According to r2SCAN meta-GGA, Ag5Cl2F3 (C2/m) has a volume of 17.2 Å³ per atom.
At the HSE06 hybrid DFT level, Y3Mg2VS8 (No. 166) shows a calculated least direct gap of 2.18 eV.
According to r2SCAN+rVV10, Rb3PaPu3S8 (No. 166) has a calculated band gap of 0.21 eV.
According to r2SCAN meta-GGA, Ba2Ag4Ga3Al (No. 115) has a quadrupole coupling size (Al) of 5.34 MHz and a highest NQR line (Al) of 1.60 MHz.
At the r2SCAN meta-GGA level, BiRh2O5 (Cmcm) shows a states at Fermi level with spin-orbit coupling of 0.31 per eV per atom.
At the r2SCAN meta-GGA level, CuFeCrS4 (No. 91) shows a nearest neighbours (Cu–S) of 2.24 Å, a nearest neighbours (Fe–S) of 2.31 Å and a nearest neighbours (Cr–S) of 2.38 Å.
According to r2SCAN meta-GGA, Mg4AgGa3 (No. 51) has a mean Bader charge (Mg) of 1.54 e, a mean Bader charge (Ag) of -1.57 e and a mean Bader charge (Ga) of -1.53 e.
At the r2SCAN+rVV10 level, RbPuSnBr6 (No. 1) shows a volume of 33.9 Å³ per atom.
According to r2SCAN meta-GGA, AcCoC2 (No. 38) has an electrons per atom (filled shells, Ac 6d) of 2.0, a band centre from the Fermi level (filled shells, Ac 6d) of -3.96 eV, an electrons per atom (filled shells, Ac 5f) of 0.5, a band centre from the Fermi level (filled shells, Ac 5f) of -3.13 eV, an electrons per atom (filled shells, Co 3d) of 7.8 and a band centre from the Fermi level (filled shells, Co 3d) of -1.58 eV.
At the r2SCAN meta-GGA level, Ba2Rh2In3 (No. 12) shows a unscreened plasma energy of free electrons of 2.87 eV, a least unscreened plasma energy over polarisations of 2.26 eV, a lowest plasmon of 10.37 eV, a sunlight absorbed by an opaque piece of 45 %, a daylight through a 10 nm film of 30 % and a width of hyperbolic range of 0.00 eV.
At the r2SCAN+rVV10 shifted to the HSE06 gap level, Rb3Sm2AcTe6 (No. 12) shows a refractive index at 589 nm (perpendicular to the ab plane) of 2.53, a refractive index at 589 nm (along b) of 2.77 and a refractive index at 589 nm (along a) of 2.77.
According to r2SCAN+rVV10 shifted to the HSE06 gap, Rb3NbTe2Se2 (Fmm2) has a refractive index at 589 nm (along a) of 2.52, a refractive index at 589 nm (along b) of 2.88 and a refractive index at 589 nm (along c) of 2.55.
At the r2SCAN meta-GGA level, Ti2MnNiPt2Al2 (No. 115) shows a shear modulus of 82.4 GPa, a Young's modulus of 218 GPa, a Poisson ratio of 0.32, a density of 9.87 g/cm³, a hydrostatic bulk modulus of 201 GPa and a universal anisotropy index of 0.55.
According to r2SCAN+U, Na4CuTeO6 (No. 15) has a sizes of spin moments (with spin-orbit coupling, Cu) of 0.66 μB and a net spin moment (with spin-orbit coupling) of 1.00 μB per formula unit.
At the r2SCAN+U level, Ba2CaCr2O6 (No. 139) shows a calculated least direct gap of 0.86 eV.
At the r2SCAN+rVV10 level, Cs4H2BrF (No. 74) shows a formation energy of -1.33 eV per atom.
At the r2SCAN meta-GGA level, Ta5AuS (F-43m) shows a formation energy of -0.39 eV per atom.
At the r2SCAN meta-GGA level, HfCuGeAs (No. 129) shows an absorption of a small sphere in water (400 to 700 nm) of 11 μm²/μm³ and an absorption of a small sphere in water (700 to 1350 nm) of 5.2 μm²/μm³.
At the r2SCAN meta-GGA level, NaSm3Ti2Sb2O14 (C2/m) (remark: 4f levels left out) shows an energy above hull of 0.0 meV/atom, a density of 6.29 g/cm³ and a formation energy with spin-orbit coupling of -2.929 eV/atom.
According to r2SCAN meta-GGA, double perovskite La2ZnIrO6 has an electron effective mass of 3.20 electron masses.
At the r2SCAN meta-GGA level, MgRh2SnO6 (R3) shows a mean Bader charge (Mg) of 1.77 e, a mean Bader charge (Rh) of 1.34 e, a mean Bader charge (Sn) of 2.53 e and a mean Bader charge (O) of -1.16 e.
According to r2SCAN meta-GGA, Li5Si2As4 (C2/m) has a mean Bader basin volume (Li) of 4.0 Å³, a mean Bader basin volume (Si) of 14.4 Å³ and a mean Bader basin volume (As) of 38.9 Å³.
At the HSE06 hybrid DFT level, Sn2GeI6 (No. 162) shows a calculated band gap of 2.38 eV.
According to r2SCAN meta-GGA, Ca3LaIr8 (P3m1) has a unscreened plasma energy of free electrons of 3.71 eV, a least unscreened plasma energy over polarisations of 3.52 eV, a lowest plasmon of 19.82 eV, a plasmonic quality −ε1/ε2 at 633 nm of 0.17, a sunlight absorbed by an opaque piece of 37 % and a daylight through a 10 nm film of 17 %.